DFT results

underdense amorphous InGaZnO4 of density 4.75 g/cm³, O atom (bonded to 1 In, 1 Ga and 1 Zn; 3.70 Å from the defect) at an O vacancy holding two H (charge +2; as one H on metal and a hydroxyl; the missing O was bonded to 2 In and 1 Ga; nearest metals Ga at 1.7 Å, In at 2.0 Å, In at 2.4 Å, Ga at 3.3 Å and Zn at 3.8 Å); r2SCAN meta-GGA (remark: such values missed their lab check; a learned potential made the glass); quadrupole coupling C_Q of ¹⁷O 5.73 MHz; field-gradient asymmetry η 0.15